Compound; Space group; System; Method; Remark; Result
intermetallic CoNi4Cu3; P2/m, monoclinic; +1% biaxial strain in the (001) plane; PBEsol; -; cell volume per atom 11 Å³ per atom
CuGa2PSe2; I-4m2, tetragonal; on the lattice of CuIn2PSe2; HSE06; -; calculated E_g (direct) 0.560 eV
ScSeCl; Pmmn; -; HSE06+D3; -; "D_calc 3.478 g/cm^3; average nearest-neighbour interatomic distance 2.565 Å; a-axis length 3.749 Å; unit-cell parameter b 5.354 Å; c 7.583 Å; mean Se-site bond distance (CN = 4) 2.690 Å"
CuAl3P2Se2; P-4m2; -; vdW-DF-cx; without LO-TO splitting; highest-frequency Γ mode without LO–TO splitting 449 cm-1